Calculated properties

crystal; space group; case; functional; remark; result
TaSi₂; #180; substitutional B on the Si site at a stacking fault on the (0001) plane, fault vector 1/6[2-1-10]; RPBE on r2SCAN geometries; not checked against measurements; "segregation energy at the site closest to the fault plane (negative = bound) 0.120 eV; segregation energy at the lowest-energy site near the fault (negative = bound) -0.007 eV"
gaseous TaH2F⁻; -; quartet, anion of: fluorodihydridotantalum; ωB97X-D3(BJ); a ground state's spin is unsure; "Ta(center)–H(ligand) distance 1.841 Å; Ta–F distance 1.937 Å; fluorine–tantalum–hydrogen angle 116 deg; H-Ta-H bond angle 105 deg"
α-cristobalite SiO₂(101) surface with a single-silanol density of 4.9 nm⁻²; -; "reaction O-Hf(C5H5)(NMe2)2* + NH2 → O-Hf(C5H5)(NMe2)(NMeCH2)* + NH3 (hydrogen abstraction by a radical; following O-H* + HfCp(NMe2)3 → O-Hf(C5H5)(NMe2)2* + HNMe2; the grafted Hf is bonded to one O of the surface), cell cross-section 1.63 nm² parallel to the surface"; HSE06-D3(BJ)//r2SCAN+rVV10; "not checked against measurements; depends on whether the radical takes a hydrogen bond"; "E_a (relative to the adsorbed state) 0.12 eV; E_TS relative to separated reactants -0.05 eV; E_b,rev referenced to the adsorbed products 0.98 eV; overall kinetic barrier for reaction and desorption (largest cumulative climb between any state and a later one) 0.25 eV"
the gas-phase dissociative ionization e⁻ + YCl3(AsH3) → YCl3⁺ + AsH3 + 2 e⁻; -; -; ωB97M-V//ωB97X-D3(BJ); not checked against measurements; thermochemical threshold at 0 K 11.31 eV
wurtzite AlN; #186; oxygen at the nitrogen position, defect charge -1, O in a relaxed off-site position, scattering by free carriers excluded, 1e20 defects per cm³, at 300 K within the RTA; HSE06 (partly with r2SCAN force constants) + T-matrix and Boltzmann transport; "the same calculation in r2SCAN missed its lab check on dopants that give free carriers; the defect's scattering is probably a little low"; "phonon frequency f_50 at 50% of the accumulated κ_ph 6.2 THz; MFP below which phonons contribute 50% of the lattice thermal conductivity 65 nm"
OH-terminated amorphous Al₂O₃ (7.2 OH nm⁻²); -; "reaction O-H* + MoO2Cl2 → O-MoO2Cl* + HCl at a full inhibitor layer of trichloro(propyl)silane (bound by Si(nPr)Cl3 + H* → SiC3H7Cl2* + HCl; 2.7 per nm²), less one molecule per cell,, cell footprint 1.11 nm², gas pressure set to 10 Pa"; transition-state theory on HSE06-D3(BJ)//r2SCAN+rVV10; "not checked against measurements; a higher saddle may lie on the way; one patch of a glass that a learned potential made; the slab has a lower form; with estimated vibrations"; "log10 of the net rate per site in s⁻¹ at 250 °C, ignoring competing reactions 3.6; log10 of the net rate per site in s⁻¹ at 400 °C, ignoring competing reactions 2.6; log10 of the net rate per site in s⁻¹ at 550 °C, ignoring competing reactions 2.0"
first transition state in the aqueous cleavage of the Si-Cl bond of Si(OSiH3)2(OH)-Cl (a cluster model of SiO2 with leftover Cl) by F⁻; -; "3 further explicit waters, etchant at 1 mol/L, associative path; at this point: Si-F forms"; ωB97M-V/SMD//B3LYP-D4; -; "Wiberg bond order between the central Si and the leaving Cl 0.73; IAO charge on the central Si atom 1.77 e; charge of the departing Cl atom in the intrinsic atomic orbital basis -0.45 e; Wiberg bond order of the Si–F bond being formed 0.17"
the reaction CH3C(CH2)(CH3)NH2* → CH3C(CH)(CH3)NH2* + H* on Ru(0001); -; -; RPBE//rev-vdW-DF2; not checked against measurements; surface reaction energy ΔE, each adsorbate in its own cell -0.23 eV
Br-atom loss on electron ionization of gaseous InH₂Br (products: InH₂⁺ + Br + 2 e⁻); -; -; PBE0-D3(BJ)//ωB97X-D3(BJ); not checked against measurements; thermochemical threshold at 0 K 10.36 eV
surface reaction Al(C₂H₅)₂Cl_ads → Al(C₂H₅)Cl_ads + C₂H₅_ads at the Al/Sc-terminated (111) surface of Al₃Sc; -; -; harmonic transition-state theory on RPBE//rev-vdW-DF2; -; "log10(k_f/s⁻¹) at 200 °C 5.8; log10(k_f/s⁻¹) at 300 °C 7.0; log10(k_f/s⁻¹) at 400 °C 7.8; log10(k_rev/s⁻¹) at 300 °C, per site at unit coverages 6.7; log10 of the reactive uptake coefficient per gas-surface collision at T = 300 °C -6.6"
bulk Si (Fd-3m) containing B_Si defects at a site fraction of 1.56% (7.7×10²⁰ cm⁻³); -; neutral dopants in a periodic supercell, undoped r2SCAN lattice parameters, without SOC; TASK on r2SCAN geometries; not checked against measurements; cell volume times rms matrix element of the dopant potential between valence states separated by 0.58 Å⁻¹ and lying 0.29 eV from the band edge 33 eV Å³
reaction W(N(CH3)2)2* + H* → W(N(CH3)2)* + HN(CH3)2* on Si-terminated tetragonal WSi2(112); -; -; optB88-vdW//rev-vdW-DF2; this method puts whole depositions too far uphill; surface reaction energy ΔE, each adsorbate in its own cell 0.47 eV
gas-phase formation of a rearranged O₂CH⁺ ion via e⁻ + SiF₃(O₂CH) → SiF₃ + O₂CH⁺ + 2e⁻; -; -; r2SCAN-D4//ωB97X-D3(BJ); not checked against measurements; thermochemical threshold at 0 K 12.79 eV
substitutional Al at the Zr site 4.3 Å below the Si-terminated ZrSi₂(021) surface; -; axes c < a < b; RPBE on rescaled rev-vdW-DF2 geometries; "the same calculation in rev-vdW-DF2 missed its lab check on pure metals; reference state: metastable, as a structure with a displaced host atom lies lower"; segregation energy E_seg with respect to the same type of site at a depth of 4.6 Å (negative if this site is favoured) 0.10 eV
vacant O site near the boundary between non-crystalline SiO₂ and non-crystalline InGaZnO₄ (model 2); -; 1.8 Å into the amorphous SiO2 from interface 1, total charge 0, reaction: Si-Si + H2O → Si-OH + H-Si; r2SCAN + harmonic transition-state theory; "one path at one site in one model; the bonds that change differ from those named; may include a change elsewhere in the stack; more than one step, with one saddle converged; only H's modes are counted, with one too many at the saddle; no tunnelling; not checked against measurements"; "forward H/D kinetic isotope effect at 125 °C 1.4; forward H/D kinetic isotope effect at 400 °C 1.2; KIE (k_H/k_D) of the reverse reaction at 125 °C 0.8; KIE (k_H/k_D) of the reverse reaction at 400 °C 0.9"
unsupported 5-cation-layer (111) slab cleaved from ferroelectric o-Hf₀.₅Zr₀.₅O₂ (Pca21); -; polar c axis, layer-by-layer Hf/Zr ordering, OH⁻ and H⁺ adsorbed on the positive and negative faces respectively, each at 1 per 45 Å²; r2SCAN+rVV10; not checked against measurements; "mean metal–OH distance for OH bonded to 2 metal atoms at the positive polar face 2.26 Å; ⟨q_Bader⟩ for OH coordinated by 2 cations on the positive polar face -0.69 e"
Ti substituting for Al at the (112)[1-10] symmetric tilt grain boundary in θ-CuAl2; -; 1.21 solute atoms per nm²; r2SCAN; "not checked against measurements; may include another fault beside the boundary; a lower structure may exist"; ΔE_seg, most stable site, referenced to the like site in bulk CuAl₂ (negative for binding) -0.44 eV
wurtzite GaN; P63mc; Os on Ga's site, net spin 1 μB at charge +2 and 0 μB at charge +1; HISS; "from an extrapolated curve; such barriers missed their lab check, and real ones can be far lower"; classical hole capture barrier at charge +1 from the configuration coordinate diagram 0.21 eV
gas-phase reaction AsMe2F → AsMe2 + F; -; -; a collision-limit estimate on r2SCAN-D4//PBE0-D3(BJ); not checked against measurements; "log10(k∞,max/s⁻¹) at 200 °C -32.5; log10(k∞,max/s⁻¹) at 300 °C -23.9; log10(k∞,max/s⁻¹) at 400 °C -17.9"
Si0.5Ge0.5(100)-(2×1), with one H on each dimer atom; -; etch step H(g) → H (on its neighbour Ge), with the surface's Ge-Ge parted (the first reaction of H• near the Ge-Ge back bond of (*Ge)2(*SiH)GeH), 1.22 nm² cell; HSE06-D3(BJ)//r2SCAN+rVV10; "not checked against measurements; one random arrangement of the alloy"; energy of the product relative to the separated reactants -0.94 eV
one Nb atom on free-standing monolayer 1H-MoSe2 with two neighbouring empty Se columns; -; -; HSE06+rVV10 on r2SCAN+rVV10 geometries; the same calculation in r2SCAN+rVV10 missed its lab check; "maximum binding energy over all sites, relative to the free atom (positive = bound) 6.80 eV; transition-state energy for penetration relative to the free atom -5.92 eV; ΔE at the most stable site, relative to an adatom on the defect-free sheet -4.53 eV; saddle-point energy for permeation through the sheet, relative to an adatom on the pristine sheet -3.65 eV"
gaseous ZrCpF3; -; name: (cyclopentadienyl)trifluorozirconium; ωB97M-V without VV10//ωB97X-D3(BJ); not checked against measurements; average static electronic dipole polarizability 12.7 Å³
non-crystalline In–Ga–Zn oxide with [In]:[Ga]:[Zn] = 10:1:1; -; "O atom (neighbours Ga at 1.81 Å (which has 4 O), In at 2.18 Å (7 O), In at 2.21 Å (6 O), In at 2.63 Å (5 O); 2.59 Å from the defect) at interstitial H (charge -1; as H on metal; nearest metals In at 1.9 Å, In at 2.0 Å, Ga at 2.8 Å, Ga at 3.0 Å and In at 3.1 Å)"; HSE06 ΔSCF on r2SCAN geometries; "not checked against measurements; a learned potential made the glass; usually not the lowest form at this charge; without the cell's charged background, about 0.2 eV higher per unit of positive charge"; ΔBE(O 1s) relative to the O mean in the defect-free film 0.10 eV
aqueous hydrolysis of the silicon–nitrogen bond by H2O in silicon nitride modeled as the Si(NH₂)₂(OH)-NH₂ cluster; -; 3 additional explicit water molecules, pure water, associative mechanism; ωB97M-V/C-PCM//B3LYP-D4; "this method missed its lab check; the change with temperature is unreliable; ωB97M-V's Si-N barriers are far below those from measured etch rates"; "log₁₀(k_TST/s⁻¹) per bond (pure H₂O, 80 °C) 1.1; log₁₀(k_TST/s⁻¹) per bond (pure H₂O, 160 °C) 1.6"
Ti–Se pair (neutral atoms, isolated); -; lowest electronic state found, unrestricted calculation; scalar-relativistic Hartree-Fock; unlike r2SCAN's; "N_α − N_β at R = 0.9 Å 2; N_α − N_β at R = 1 Å 4"
Cu; #225; cleavage along a (111) plane doped with Ir at Cu sites, iridium sheet concentration 4.52/nm², equivalent to 1 in every 4 primitive planar cells, neutral supercell, split at an interlayer distance of 2.06 Å; PBEsol on rescaled r2SCAN geometries; not checked against measurements; relaxed cleavage energy (sum over both faces) 3.52 J m⁻²
surface reaction CH₃CCCCH₂_ads → CH₃CC_ads + CH₂C_ads at the Al/Rh-terminated (110) surface of RhAl; -; -; RPBE//rev-vdW-DF2; not checked against measurements; surface reaction energy ΔE, each adsorbate in its own cell 0.48 eV
periclase (MgO); -; chromium at the magnesium position, 1 × 10^20 defects per cm^3, each with charge +1 and 3 unpaired electrons, no phonon scattering by free carriers; PBEsol (partly with r2SCAN force constants) + T-matrix and Boltzmann transport; "the same calculation in r2SCAN missed its lab check on dopants that give free carriers; the defect's scattering is probably a little low; leaves out scattering by the defect's spin or reorientation"; "mean phonon-defect scattering rate at 2 THz (force-constant perturbation only) 0.010 ns⁻¹; mean phonon-defect scattering rate at 3 THz (force-constant perturbation only) 0.056 ns⁻¹; mean phonon-defect scattering rate at 4 THz (force-constant perturbation only) 0.23 ns⁻¹; mean phonon-defect scattering rate at 6 THz (force-constant perturbation only) 3.7 ns⁻¹; mean phonon-defect scattering rate at 8 THz (force-constant perturbation only) 31 ns⁻¹; mean phonon-defect scattering rate at 12 THz (force-constant perturbation only) 81 ns⁻¹"
(Mg, Ta)-codoped w-AlN with Mg on 16.7% and Ta on 8.33% of cation sites; -; (0001) epitaxial film, -2% biaxial strain, alloy modeled by one Al₃₆Mg₈Ta₄N₄₈ SQS; r2SCAN+rVV10; this method missed its lab check; "ε_∞,⊥ 4.55; electronic dielectric constant along [0001] 4.81"
C; Fd-3m; W on C's site; r2SCAN; the spin is unsure; "number of unpaired spins in charge state +2 0.0; number of unpaired spins in charge state +1 1; number of unpaired spins in charge state 0 2; number of unpaired spins in charge state -1 1; m_loc(W), q = +1, PAW-sphere projection 0.83 Bohr magnetons; m_loc(W), q = 0, PAW-sphere projection 1.61 Bohr magnetons"
TiN(100) (bare) versus OH-terminated a-SiO₂ at 4.1 per nm²; -; "initial uptake of bis(cyclopentadienyl)dihydridomolybdenum after the inhibitor acetylacetone (enol) (100 Pa; a layer with a one-molecule gap in each cell wherever it stays), partial pressure of the precursor: 10 Pa"; transition-state theory on r2SCAN+rVV10 (no better than guessing on published processes); "this method missed its lab check on sticking probabilities; first steps on ideal surfaces, not a film's selectivity; one patch of a glass that a learned potential made; the limits are for a further step that takes 1 s or no time; the slab has a lower form; this approach missed its lab check on selectivity; uptake on SiO2 may be too high; uptake on TiN(100) may be too low"; "lower end of the estimated range of log10 of the TiN(100) versus SiO₂ uptake-rate ratio at 150 °C -44.5; lower end of the estimated range of log10 of the TiN(100) versus SiO₂ uptake-rate ratio at 250 °C -32.2; lower end of the estimated range of log10 of the TiN(100) versus SiO₂ uptake-rate ratio at 350 °C -25.3; upper bound on log10(r_TiN(100)/r_SiO₂) at 150 °C -26.7; upper bound on log10(r_TiN(100)/r_SiO₂) at 250 °C -21.6; upper bound on log10(r_TiN(100)/r_SiO₂) at 350 °C -18.2"
NiSi; #62; interstitial boron, B incorporated from B₂H₆ with loss of H₂, at its preferred site coordinated to 4 Si and 6 Ni; r2SCAN+rVV10 on rescaled r2SCAN geometries; not checked against measurements; "solution energy without ZPE correction 2.16 eV; energy of dissolution (r2SCAN ZPVE included) 1.81 eV"